DFT results

When TiCoPdGa (I-4m2) is calculated with r2SCAN, the N(E) within ~0.4 eV of EF is 0.517 states/eV per atom.
We ran HSE06 on a Ru dopant on a Fe site (Ru_Fe) in eldfellite (NaFeS2O8) (1 in 4) (remark: not the ground state; doubtful) and found that its calculated largest energy gap near the Fermi level is 1.480 eV, its calculated HOMO-LUMO gap is 1.480 eV, its net spin magnetic moment per cell is 4 Bohr magnetons and its maximum atom-resolved spin moment is 4.290 Bohr magnetons.
We ran r2SCAN on I substituting for Te (site 2 of 2) in Sc4GeTe3 (Cmmm) (1 in 12) and found that its substitution energy E_sub is 1.20 eV.
When a Cd dopant on an Al site (Cd_Al) in Al1 Cu1 S1 Te1 (No. 24) (1 in 8) is calculated with r2SCAN, the substitution energy E_sub is 1.04 eV.
When a W dopant on a Hf site (W_Hf) (site 3 of 4) in Hf4TaNb3N8 (hafnium tantalum niobium nitride) (No. 6) (1 in 8) is calculated with PBEsol, the substitution energy E_sub is 3.05 eV.
When Al5NP4 (Imm2) is calculated with r2SCAN, the enthalpy of formation is -0.79 eV atom⁻¹.
We ran r2SCAN on Li3Al2GaS6 (Cm) (remark: doubtful) and found that its average electron effective mass is 0.43 m_0.
We ran r2SCAN on a Se dopant on a Br site (Se_Br) in Cs2MoBr6 (cesium molybdenum bromide) (No. 225) (1 in 24) (remark: doubtful: the cells may differ in a second way, such as a distortion that only some of them made, so their differences needn't come from the stated change) and found that its N(E) within ~0.4 eV of EF is 0.257 states/eV per atom.